Computed values

According to HSE06, VCuRb2S4 (space group Fddd) has a theoretical widest gap near the Fermi level of 2.361 eV and a theoretical gap between filled and empty levels of 2.361 eV. According to r²SCAN+D3(BJ), Zn3BeTe4 (space group I-42m) has a theoretical band gap of 2.32 eV. At the SCAN0 level, Sr substituting for Ba in BaH5O3Cl (space group P4/nmm) (1 in 4) shows a theoretical widest gap near the Fermi level of 7.845 eV and a theoretical gap between filled and empty levels of 7.845 eV. At the SevenNet-l3i5 (machine-learned potential) level, the Ge2Te3(11-20) surface (space group R-3m) (6.1 Å thick) shows a surface energy of 0.25 J/m2.